We ran hybrid DFT (HSE06) on the (110) face of AlAs (d<sub>slab</sub> = 10.1 Å) and found that its calculated bandgap is 1.46 eV. Measurements on bulk AlAs (F-43m) find a band gap of 2.2 eV (0 K).
We ran DFT-PBEsol on the (001) face of FeB-type MnB (d<sub>slab</sub> = 8.1 Å) and found that its electron work function is 4.93 eV.
We ran DFT (r2SCAN) on Pt substituting for Ru in RuIr (space group R-3m) (1 in 16) and found that its N(E) within ~0.4 eV of E<sub>F</sub> is 0.907 states/eV per atom.
We ran DFT-PBEsol on a sheet of In3Al2GaSe6 and found that its CBM effective mass is 0.19 m_e.
When a sheet of HfNbS4 (space group P2/m) (3 layers) is calculated with DFT (LDA), the electron work function is 5.64 eV.
When NaLiTa2O6 (space group R3) is calculated with DFT-PBE, the cell volume per atom is 11.7 A^3/atom.
We ran DFT (LDA) on a two-dimensional (2D) nanosheet of ordered MoTe<sub>0.5</sub>S<sub>1.5</sub> (space group Cm) (2 monolayers) (remark: doubtful) and found that its electron affinity (EA) is 3.72 eV.
We ran PBE+D3(BJ) on a two-dimensional (2D) nanosheet of ordered InSe<sub>0.5</sub>S<sub>0.5</sub> (space group P3m1) (2 monolayers) and found that its hole effective mass m<sub>h</sub>* harmonically averaged over directions is 2.648 m_e.
We ran DFT-PBEsol on the (0001) face of C40 TaGe<sub>2</sub> (d<sub>slab</sub> = 6.7 Å) and found that its N(E) within ~0.2 eV of E<sub>F</sub> is 0.940 states/eV per atom.
We ran PET-OMat-S (machine-learned potential) on the (100) face of NiCoB<sub>2</sub> (space group Pmn2<sub>1</sub>) (d<sub>slab</sub> = 5.9 Å) and found that its surface energy γ is 2.71 J/m2.
We ran DFT-PBEsol on Ge at the In position (GeIn) (site 1 of 3) in ordered In<sub>0.75</sub>Al<sub>0.25</sub>N (space group P3m1) (sublattice concentration 1/12) and found that its a-axis lattice constant is 3.409 Å, its c-axis lattice parameter is 11.13 Å, its avg. dopant–NN distance (4 neighbors) is 1.911 Å and its atomic volume change ΔΩ/Ω<sub>0</sub> is -1.464 %.
We ran DFT-PBE on the (11-20) surface of CdZnS2 (space group R3m) (11.8 Å film) (remark: doubtful: it includes the strain energy of another functional's geometry) and found that its surface energy γ is 0.30 J/m2.
We ran DFT-PBE on O substituting for F in RhF3 (space group R-3c) (16.7% O) and found that its a-axis lattice constant is 4.969 Å, its c-axis lattice parameter is 13.61 Å, its avg. dopant–NN distance (2 neighbors) is 1.872 Å and its atomic volume change ΔΩ/Ω<sub>0</sub> is -0.780 %.
We ran HSEsol on the (100) surface of SiGeO4 (space group P21) (4.4 Å film) and found that its electron affinity (EA) is 3.80 eV.
When the (11-20) face of Al<sub>3</sub>NPAs (space group P3m1) (d<sub>slab</sub> = 7.3 Å) is calculated with PBE+D2, the ionisation energy is 5.27 eV.
We ran DFT-PBE on ZnAlGaSe4 (space group I-4) and found that its hole effective mass m<sub>h</sub>* harmonically averaged over directions is 0.368 m_e, its arithmetic mean of the Voigt and Reuss shear moduli is 23.77 GPa, its Hill Young's modulus E<sub>H</sub> is 58.83 GPa, its elastic modulus C<sub>11</sub> is 55.74 GPa, its elastic modulus C<sub>12</sub> is 25.16 GPa and its elastic modulus C<sub>13</sub> is 28.58 GPa.
When the (11-20) surface of InGaAlAs3 (space group P3m1) (8.3 Å film) is calculated with rVV10 (remark: doubtful: it includes the strain energy of another functional's geometry), the surface energy γ is 0.67 J/m2.
We ran vdW-DF-cx on a neutral missing Ti atom (VTi) in γ-AlTi (calculated in a cell of 32 atoms) and found that its N(E) within ~0.4 eV of E<sub>F</sub> is 0.905 states/eV per atom.
When the (001) face of Pd<sub>3</sub>Ti<sub>2</sub> (space group Cmcm) (d<sub>slab</sub> = 6.8 Å) is calculated with DFT-PBEsol, the N(E) within ~0.2 eV of E<sub>F</sub> is 0.966 states/eV per atom.
We ran DFT-PBEsol on FeSi-type RuGe and found that its a-axis lattice constant is 4.831 Å. As measured, it has a = 4.85 Å (cubic).
When the (001) face of GaInS<sub>3</sub> (space group C2/m) (d<sub>slab</sub> = 14.0 Å) is calculated with DFT (r2SCAN), the surface energy γ is 0.76 J/m2.
When ordered CuS<sub>0.5</sub>Se<sub>0.5</sub> (space group P3m1) is calculated with PET-MAD-S 1.6 (machine-learned potential), the ΔE<sub>f</sub> is -0.21 eV per atom.
When a (11-20) film of LuLa (about 11 Å thick) is calculated with DFT-PBEsol, the a-axis lattice constant is 5.715 Å, the unit cell dimension b is 6.137 Å, the ⟨d<sub>NN</sub>⟩ is 3.401 Å and the distance between the outermost atomic planes is 9.094 Å.
We ran PBE0@PBE on In<sub>4</sub>CdMgO<sub>8</sub> (space group F-43m) and found that its calculated largest gap near E<sub>F</sub> is 3.677 eV and its calculated HOMO-LUMO gap is 3.677 eV.